Simulation summary

Crystal, Space group, System, Theory, Remark, Result
intermetallic MgCeSn2, I-42m, -, HSE, -, calculated band-gap energy 0.00 eV
hafnium niobium titanium carbide HfNbTi3C5, I4mm, "Zr_Hf, 1 in 5", r²SCAN, -, D(E) averaged from about 0.4 eV below to about 0.4 eV above E_F 0.211 states/eV per atom
intermetallic LaAg5, F-43m, "N_i^{0}, 24-atom cell", HISS, -, D(E) averaged from about 0.4 eV below to about 0.4 eV above E_F 0.374 states/eV per atom
scandium titanium nitride ScTi5N6, C2/m, "V_N^{0} (site 2 of 2), 36-atom cell, from the pure elements", HSE, doubtful: it includes the strain energy of another functional's geometry, E_form 2.82 eV
Ga4Al2PSb3As2, P1, -, HSE, -, mass density 4.800 g/cc; mean nearest-neighbor separation 2.476 angstrom; unit cell dimension a 7.171 angstrom; unit-cell edge length b 7.172 angstrom; unit-cell edge length c 7.974 angstrom; average nearest-neighbor distance around As (CN = 4) 2.482 angstrom
intermetallic Mg3Y4Ga, P4/mmm, "Ag_Mg (next to 6 Mg and 8 Y), 1 in 12", r2SCAN+D3(BJ), -, substitutional energy -0.19 eV
nickel gallium silicide Ni5Ga2Si, I4/mmm, "(100) slab, 7.3 Å film", r²SCAN, -, E_vac − E_F 4.81 eV
W2Mo2Co, Cm, "(010) surface, 9.4 Å film", GGA-PBEsol, doubtful, surface energy 3.27 J/m^2